DFT results

trigonal As1 B2 In1 Sb2 in P3m1, trigonal by r²SCAN (remark: without LO-TO splitting) → top optical phonon 615 cm-1
trigonal diniobium carbide (Nb$_2$C) in P$\bar{3}$m1, trigonal by CHGNet 0.3.0 (machine-learned potential) (remark: without LO-TO splitting) → top optical phonon 405 cm-1
rhombohedral Ge5 Si3 Sn2 in R3m, rhombohedral, +1.5% [0001]/[1$\bar{1}$00] shear strain by PBEsol (remark: without LO-TO splitting) → top optical phonon 381 cm-1
orthorhombic Cr1 Mo2 Ru6 Si3 in Immm, orthorhombic by PBEsol (remark: without LO-TO splitting) → top optical phonon 354 cm-1
BeZn4S3Te2 in R3m, +1% biaxial strain in the (10-10) plane by PBEsol (remark: without LO-TO splitting) → top optical phonon 495 cm-1
hexagonal Mg1 Mo1 N2 in P6$_3$/mmc, hexagonal by r²SCAN (remark: without LO-TO splitting) → top optical phonon 793 cm-1
rhombohedral C4 Mo2 Ta1 V1 in R$\bar{3}$m, rhombohedral by MACE-MPA-0 (machine-learned potential) (remark: without LO-TO splitting) → top optical phonon 621 cm-1
rhombohedral As1 In1 O2 in R$\bar{3}$m, rhombohedral by PBEsol (remark: without LO-TO splitting) → top optical phonon 533 cm-1